compound & symmetry & system & theory & remark & result \\
\hline
non-crystalline HfO$_{2}$ with 6.7 surface OH groups per square nanometer & - & reaction [C6H6N]* + MoO2Cl2 → Cl* + [C6H6N]MoO2Cl at a full inhibitor layer of aniline (bound by aniline + OH* → C6H6N* + H2O; 4.2 per nm²), less one molecule per cell,, supercell area 1.19 nm², p$_{gas}$ = 10 Pa & transition-state theory on rev-vdW-DF2//r2SCAN+rVV10 & not checked against measurements; from a constrained structure, not a true saddle; one patch of a glass that a learned potential made; the constraint may raise the top; with estimated vibrations & log10 of the first-order rate constant for reaction of the adsorbed species, in s⁻¹, at 400 °C 5.5 \\
an O vacancy in amorphous In-Ga-Zn oxide (In:Ga:Zn = 1:1:2) & - & mean over 3 sites with 2 Ga + 1 Zn around the O site & HSE & a learned potential made the glass; not checked against measurements & lowest vacancy hopping barrier for a single hop in the +2 charge state 0.60 eV \\
a-La$_{2}$Si$_{2}$O$_{7}$ & - & reaction La-O + H2O → La-OH + H-O of one molecule with one La-O bond, at one 2.16 Å bond picked for a low transition state, with the attacked La bonded to 6 O, and the leaving O to 3 La at angles of 127° and 138° to the bond, before the molecule comes & r2SCAN+rVV10 & a learned potential made the glass & Bader effective charge of the La being attacked 2.17 e; Bader charge of the leaving oxygen -1.31 e \\
wurtzite ZnO & - & Cu$_\text{Zn}$ center, charge +1, spin 1, about C1 symmetry, nucleus: Zn with 4 O at 1.95 to 2.04 Å, 3.21 Å from the atom with the most spin & PBEsol on HSE06 geometries & - & eQV_zz/h (⁶⁷Zn) 10.7 MHz; integrated spin magnetization in the atom's Voronoi volume 0.012 electrons \\
4H-SiC & - & Si$_\text{i}$ center, 4H polytype, charge -2, C1 symmetry, local vibrational mode: the 3rd highest of 4 found about its light atoms, in a phonon gap & HSE06 at r2SCAN's lattice & its lab check passed, but had no case like this; further local modes may be missing & ω$_{harm}$ 721 cm-1 \\
cubic BAs & F$\bar{4}$3m & Ge$_\text{B}$ center, +1 charge state, 1 × 10²⁰ defects per cm³, excluding phonon scattering by free carriers & r2SCAN + T-matrix and Boltzmann transport & this method missed its lab check on dopants that give free carriers & average mass-only phonon-defect scattering rate at 1.5 THz 0.17 ns⁻¹; average mass-only phonon-defect scattering rate at 2 THz 0.64 ns⁻¹; average mass-only phonon-defect scattering rate at 3 THz 5.7 ns⁻¹; average mass-only phonon-defect scattering rate at 4 THz 42 ns⁻¹; average mass-only phonon-defect scattering rate at 6 THz 24 ns⁻¹; average mass-only phonon-defect scattering rate at 8 THz 16 ns⁻¹ \\
Cu & Fm-3m & Ni migration by the vacancy mechanism, path: the lowest for long-range travel, on Cu's site, paired with a vacancy of Cu & GGA-PBEsol & a rival form or path lies close; this method missed its lab check & lowest eigenvalue of the saddle-point elastic dipole tensor relative to the orientation-averaged ground state (positive for lattice expansion) -0.8 eV; ΔP$_{2}$ (ΔP$_{1}$ ≤ ΔP$_{2}$ ≤ ΔP$_{3}$), principal values of the saddle-point elastic dipole minus the orientation-averaged ground-state dipole, positive = expansive -0.4 eV; ΔP$_{max}$, largest principal elastic dipole of the transition state after subtracting the orientation-averaged ground-state dipole (positive for dilatation of the crystal) 6.1 eV \\
RuO$_{4}$ on dried a-SiO$_{2}$, free OH density 1.4 × 10¹⁴ cm⁻², with strained, exposed Si & - & molecularly adsorbed at 0.69 per nm² & r2SCAN+rVV10 & this method missed its lab check; one small patch, and a learned potential made the glass; the surface is metastable, as it has a lower form & energy of adsorption, negative when adsorption is favorable -0.91 eV \\
sapphire (Al$_{2}$O$_{3}$) & - & In$_\text{Al}$ center, charge +1, spin 1/2, about C1 symmetry, nucleus: O with 3 Al at 1.86 to 2.06 Å and 1 In at 2.37 Å, with the most spin & HSE & - & ¹⁷O HFC principal value A$_{ii}$ (lowest in magnitude) 36.8 MHz; ¹⁷O principal hyperfine coupling constant (middle by magnitude) 37.2 MHz; principal component of A(¹⁷O) with the largest absolute value -213 MHz; A$_{iso}$^core(¹⁷O) 70.3 MHz \\
neutral Sc atom interacting with a neutral Ba atom in vacuum & - & spin-polarized (unrestricted), lowest state found & scalar-relativistic r2SCAN & - & ⟨S²⟩ at 0.6 Å 3.76; ⟨S²⟩ at 0.7 Å 0.75; ⟨S²⟩ at 0.8 Å 0.75; ⟨S²⟩ at 0.9 Å 0.76; ⟨S²⟩ at 1 Å 3.76; ⟨S²⟩ at 1.1 Å 3.76 \\
single gallium atom substituted into the molybdenum lattice 2.5 Å beneath the (111) face & - & - & rev-vdW-DF2 & - & perpendicular height of gallium measured from the outermost atoms of the clean surface -2.52 Å; shift of Ga from its lattice site 0.07 Å; distance between Ga and the closest Mo atom 2.59 Å; Bader net atomic charge Q(Ga) -0.10 e; maximum atomic displacement d$_{max}$ in the host 0.08 Å \\
V_O with added N near the a-HfO$_{2}$/a-InGaZn$_{4}$O$_{7}$ interface & - & at a depth of 0.6 Å in amorphous InGaZn$_{4}$O$_{7}$ from interface 1 & TASK & one site in one model; a metastable level in HSE06; the glass itself may hold the carrier; the same calculation in HSE06 missed its lab check & E$_{t}$ − E$_{v}$ (+1/0), a-InGaZn$_{4}$O$_{7}$ 0.60 eV; E$_{t}$ − E$_{v}$ (0/-1), a-InGaZn$_{4}$O$_{7}$ 0.87 eV \\
water-induced Si–O bond scission in aqueous SiF$_{3}$-OSiF$_{3}$ (a molecular model of SiO$_{2}$) & - & extra explicit H2O: 3, medium: pure water, mechanism: associative & PBE0-D3(BJ)/SMD//B3LYP-D4 & this method missed its lab check; in ωB97M-V/SMD it lies below a neighboring minimum, so is no barrier from that side & Gibbs free energy change from the isolated reactants to the second transition state (hydrogen transfer) at 25 °C -10.7 kJ/mol \\
the reaction CH3CH(CH3)N* → CH3C(CH3)N* + H* on Si-terminated CoSi2(111) & - & - & optB88-vdW//rev-vdW-DF2 & the same calculation in rev-vdW-DF2 missed its lab check & activation barrier relative to the adsorbed reactant 0.52 eV \\
Si(110), with one H on each top Si atom & - & reaction Si-H* + aniline → Si-NHPh* + H2, 1.25 nm² cell & ωB97M-V//r2SCAN+rVV10 & not checked against measurements & final-state energy with products adsorbed, relative to reactants at infinite separation -0.50 eV; reaction energy between isolated reactants and isolated products -0.42 eV; product desorption energy 0.07 eV \\
gas-phase dissociation AlH2(SiMe3) → AlH2 + SiMe3 & - & - & PBE0-D3(BJ)//ωB97X-D3(BJ) & not checked against measurements & bond dissociation energy D_0 2.80 eV \\
gaseous ReS2 & - & name: rhenium disulfide & r2SCAN-D4//ωB97X-D3(BJ) & not checked against measurements & IE_v 8.75 eV; electron affinity (vertical) 2.34 eV; adiabatic electron affinity (EA_a) 2.31 eV; negative-ion vertical detachment energy 2.43 eV \\
gas-phase dissociation thd⁻ → (CH3)3CCCHC(O)C(CH3)3 + O⁻ & - & parent molecule: the neutral radical of the 2,2,6,6-tetramethyl-3,5-heptanedionato ligand & ωB97M-V//ωB97X-D3(BJ) & not checked against measurements & ΔE$_{diss}$(0 K) 6.75 eV \\
amorphous indium-gallium oxide (3:1 In:Ga) & - & O atom (bonded to 3 In and 1 Ga; 3.62 Å from the defect) at interstitial H (charge -1; as H on metal; nearest metals In at 1.9 Å, In at 2.0 Å, In at 3.2 Å, In at 3.4 Å and In at 3.5 Å) & r²SCAN & not checked against measurements; a learned potential made the glass; usually not the lowest form at this charge; without the cell's charged background, about 0.2 eV higher per unit of positive charge; with the core hole its sign may differ & initial-state chemical shift of the O 1s binding energy from its mean in the defect-free film 0.14 eV; initial-state O 1s core-level binding energy shift relative to the same atom in the defect-free structure -0.04 eV \\
O vacancy holding one H in amorphous In-Ga oxide (In:Ga = 1:5) & - & q = +1, H–Ga = 1.59 and 2.09 Å, nearest O at 2.41 Å from H & r²SCAN & a learned potential made the glass; this method's wavenumbers just missed their lab check & ω$_{max}$ of H (harmonic) 1756 cm-1; Bader atomic charge of H -0.43 e \\
cleavage of the Zr–O bond by H$_{2}$O$_{2}$ (O–O bond retained) in water for the ZrF$_{3}$-OZr(OH)$_{3}$ cluster model of ZrO$_{2}$ & - & 3 extra explicit H2O, [etchant] = 1 M, incoming ligand coordinates to the metal first & ωB97M-V/SMD//B3LYP-D4 & this method missed its lab check; the change with temperature is unreliable; the metal has fewer neighbors than in many solids, so may react far more easily than its film; the metal may hold too few waters; ωB97M-V's barriers on metals are below measured ones; forms with a further bridge, which can be much lower, were left out & overall free-energy barrier ΔG‡ (80 °C, largest climb from the reactants or any earlier minimum) 45.4 kJ/mol; log₁₀(k$_{TST}$/s⁻¹) per bond (80 °C, [etchant] = 1 M) 6.1 \\
bare W(110) & - & bis(tert-butylimido)bis(dimethylamido)molybdenum adsorbed on a full inhibitor layer of 3-hexyne (bound by hexyne → C6H9* + ½ H2; 3.4 per nm²), less one molecule per cell,, 1.48 nm² cell, gas at 10 Pa & transition-state theory on rev-vdW-DF2//r2SCAN+rVV10 & not checked against measurements; with estimated vibrations & log10 θ$_{eq}$ of the intact molecule at 250 °C, neglecting reactions -9.2 \\
AlN(0001) fully covered by NH$_{2}$ and NH$_{3}$ in a 3:1 ratio, one per top Al site & - & tricarbonyl(1,3-cyclohexadiene)ruthenium adsorbed, in-plane cell area 1.00 nm² & ωB97M-V//r2SCAN+rVV10 & not checked against measurements; the polar slab has an unscreened field & molecular ΔE$_{ads}$ (negative for binding) -0.69 eV \\
one Li atom on free-standing monolayer 1T-HfSe2 with one Se vacancy in the upper face & - & - & RPBE on r2SCAN+rVV10 geometries & the same calculation in r2SCAN+rVV10 missed its lab check; may not be converged & ΔE$_{TS}$ for atom permeation, referenced to the gas-phase atom -0.56 eV; relative energy of the pass-through transition state (zero: adatom on pristine sheet) 1.89 eV \\
2H-MoS$_{2}$ & - & Cu$_\text{Mo}$ center & r2SCAN+rVV10 & - & copper Bader net charge at a total defect charge of 0 0.67 e; copper Bader net charge at a total defect charge of -1 0.67 e; copper Bader net charge at a total defect charge of -2 0.66 e \\
H$_{2}$O on clean TaC(100) & - & molecularly adsorbed at 0.78 per nm² & RPBE & the same calculation in r2SCAN+rVV10 missed its lab check & energy of adsorption, negative when adsorption is favorable -0.33 eV \\
gaseous ScBr & - & name: scandium monobromide & r2SCAN-D4//ωB97X-D3(BJ) & not checked against measurements & negative-ion vertical detachment energy 1.08 eV \\
AlSb & F$\bar{4}$3m & Cr$_\text{Al}$ center & HSE & a charge may not be stable; this method missed its lab check & most positive stable charge 1 e \\
the gas-phase dissociative electron attachment e⁻ + HNEtMe → CH2NHMe⁻ + CH3 & - & parent molecule: ethylmethylamine & r2SCAN-D4//ωB97X-D3(BJ) & not checked against measurements & thermochemical onset at 0 K 3.73 eV \\
O vacancy near the amorphous HfO$_{2}$/amorphous InGaZnO$_{4}$ interface & - & 2.4 Å into the amorphous InGaZnO4 from interface 1, total charge +2, reaction: H in the O vacancy + H on a nearby anion → the vacancy + H2 & r²SCAN & one path at one site in one model; only H's modes are counted; not checked against measurements & change in forward barrier height due to zero-point energy, for hydrogen -0.123 eV; zero-point energy contribution to the forward reaction barrier for deuterium -0.087 eV; zero-point contribution to the barrier of the back reaction with hydrogen -0.007 eV; zero-point energy correction to the reverse barrier for deuterium -0.005 eV; reaction-energy shift from zero-point motion for ¹H -0.115 eV; ZPE correction to the reaction energy (D) -0.082 eV \\
polar orthorhombic (Pca21) HfO$_{2}$ with Y on 12.5% of the cation sites and F on 6.25% of the anion sites & - & σ = 0, single SQS configuration, Hf$_{28}$Y$_{4}$O$_{60}$F$_{4}$ & DFT-LDA & - & direction-averaged clamped-strain static permittivity 20.2; κ along the long axis a (static, fixed strain) 18.4; low-frequency dielectric constant along [010], clamped cell 21.4; static relative permittivity ε$_{r}$ along the polar c-axis at constant strain 20.8 \\
RhAl & Pm$\bar{3}$m & Cl at a vacancy trap on the Rh sublattice & r2SCAN+rVV10 on rescaled r2SCAN geometries & not checked against measurements; the small cell strains the interstitial, raising its energy & base-10 logarithm of the number of vacancies per host atom needed to bind half of the chlorine atoms at 100 °C -61.9; base-10 logarithm of the number of vacancies per host atom needed to bind half of the chlorine atoms at 400 °C -34.8; base-10 logarithm of the number of vacancies per host atom needed to bind half of the chlorine atoms at 800 °C -22.2 \\